Calculated properties

SnGe11 [Pm], neutral Ge vacancy (site 5 of 11), 24-atom cell
functional: MS-PBEl
electronic DOS in a window of about ±0.4 eV centered on the Fermi energy: 0.174 states/eV per atom

BaGa4Al3 [P4/mmm]
functional: DFT (PBEsol)
electronic DOS in a window of about ±0.4 eV centered on the Fermi energy: 0.298 states/eV per atom
modulus of rigidity (Hill average): 35.68 GPa
Hill-averaged Young's modulus: 88.93 GPa
elastic stiffness coefficient c11: 95.96 GPa
elastic stiffness coefficient c12: 42.61 GPa
elastic stiffness coefficient c13: 30.46 GPa

filled skutterudite BaRu4Sb12, Ni-for-Ru substitution (Ni(Ru)), 1-in-8 replacement
functional: optPBE-vdW
electronic DOS in a window of about ±0.4 eV centered on the Fermi energy: 0.437 states/eV per atom

Ag7Te3Se [Cm], neutral Ag vacancy (site 5 of 5), 33-atom cell
functional: DFT-LDA
electronic DOS in a window of about ±0.4 eV centered on the Fermi energy: 0.402 states/eV per atom

Ta3Nb2C2N3 [P3m1], neutral N vacancy (V(N)) (next to 6 Ta), calculated in a cell of 40 atoms
functional: optB88-vdW
electronic DOS in a window of about ±0.4 eV centered on the Fermi energy: 0.438 states/eV per atom

HfZr2S2Te2Se2 [Cm]
functional: r2SCAN+D3(BJ)
electronic DOS in a window of about ±0.4 eV centered on the Fermi energy: 0.178 states/eV per atom
mixing enthalpy with respect to Cm HfZr2S2Se4 and Cm HfZr2S2Te4: 5.016 meV atom⁻¹

Al4N2PAs [R3m], neutral P-on-As antisite defect (P(As)), calculated in a cell of 32 atoms
functional: HSE06 hybrid DFT
electronic DOS in a window of about ±0.4 eV centered on the Fermi energy: 0.045 states/eV per atom

Y4SiPTe2 [P2/m], In-for-Si substitution (In(Si)), 1-in-4 replacement
functional: HSE06 hybrid DFT
electronic DOS in a window of about ±0.4 eV centered on the Fermi energy: 0.241 states/eV per atom

Sr2Zn5Sn3 [P4mm], neutral Sn-on-Zn antisite (next to 2 Sn and 2 Zn), 30-atom cell
functional: DFT-LDA
electronic DOS in a window of about ±0.4 eV centered on the Fermi energy: 0.278 states/eV per atom

Ti2V5W5 [P3m1], neutral W-on-Ti antisite (14-fold site), 36-atom cell
functional: HISS
electronic DOS in a window of about ±0.4 eV centered on the Fermi energy: 0.773 states/eV per atom

Ba2Sr2Zn [I4/mmm]
functional: DFT (PBEsol)
electronic DOS in a window of about ±0.4 eV centered on the Fermi energy: 1.177 states/eV per atom
modulus of rigidity (Hill average): 9.55 GPa
Hill-averaged Young's modulus: 23.50 GPa
elastic stiffness coefficient c11: 32.28 GPa
elastic stiffness coefficient c12: 4.62 GPa
elastic stiffness coefficient c13: 9.30 GPa

AuAg14Zn [Amm2]
functional: DFT (PBEsol)
electronic DOS in a window of about ±0.4 eV centered on the Fermi energy: 0.254 states/eV per atom

cabriite (Pd2CuSn), neutral interstitial H (H(i)), calculated in a cell of 32 atoms
functional: DFT (PBEsol)
electronic DOS in a window of about ±0.4 eV centered on the Fermi energy: 0.445 states/eV per atom

ordered Y3GeSe1.5S0.5 [P-1], neutral Y vacancy (V(Y)) (next to 3 Ge and 3 Se), calculated in a cell of 36 atoms
functional: DFT-LDA
electronic DOS in a window of about ±0.4 eV centered on the Fermi energy: 0.290 states/eV per atom

SnGe6Si [R3m], neutral Ge vacancy (site 6 of 6), 32-atom cell
functional: r2SCAN meta-GGA
electronic DOS in a window of about ±0.4 eV centered on the Fermi energy: 0.135 states/eV per atom

alpha-SnO [P4/nmm]
functional: optB88-vdW
electronic DOS in a window of about ±0.4 eV centered on the Fermi energy: 0.048 states/eV per atom

YZnIn2 [P4/mmm], neutral In vacancy (V(In)), calculated in a cell of 32 atoms
functional: HSE12
electronic DOS in a window of about ±0.4 eV centered on the Fermi energy: 0.347 states/eV per atom

Nb2MoWSe8 [Pmm2]
functional: DFT-LDA
electronic DOS in a window of about ±0.4 eV centered on the Fermi energy: 0.542 states/eV per atom

YTaN2 [P63/mmc], La-for-Y substitution (La(Y)), 1-in-8 replacement
functional: HSE06 hybrid DFT
electronic DOS in a window of about ±0.4 eV centered on the Fermi energy: 0.034 states/eV per atom

La6Rh11PtGa3As9 [C222]
functional: BEEF-vdW
electronic DOS in a window of about ±0.4 eV centered on the Fermi energy: 0.685 states/eV per atom

ordered PtS0.25SeTe0.75 [Cm], neutral Se vacancy (V(Se)) (site 4 of 4), calculated in a cell of 24 atoms
functional: rVV10
remark: doubtful: it relaxed to a cell whose proportions differ from the given one's by over 8%
electronic DOS in a window of about ±0.4 eV centered on the Fermi energy: 0.371 states/eV per atom

Sr2PdAg3Zn4 [P-4m2]
functional: TM
electronic DOS in a window of about ±0.4 eV centered on the Fermi energy: 0.482 states/eV per atom

Sr2Ag4ZnSn3 [C222]
functional: DFT (PBEsol)
electronic DOS in a window of about ±0.4 eV centered on the Fermi energy: 0.447 states/eV per atom

HfZrTaSe6 [R3]
functional: DFT-LDA
electronic DOS in a window of about ±0.4 eV centered on the Fermi energy: 0.399 states/eV per atom